crystal; functional; result
H-phase Ti2AlN(0001) deposited on orthorhombic LaInO3(110); r²SCAN+rVV10; "shortest distance across 1.98 Å; interface dipole 1.36 eV"
tetragonal MoO2(001) deposited on orthorhombic Sb2S3(100); r²SCAN+rVV10; "shortest distance across 1.99 Å; interface dipole 1.07 eV"
Pa-3 PdSb2(100) on P21/c ZrO2(11-1); r²SCAN+rVV10; "shortest distance across 2.07 Å; interface dipole 0.21 eV"
cubic Mg2Si(111) deposited on cubic Si(111); r²SCAN+rVV10; shortest distance across 2.52 Å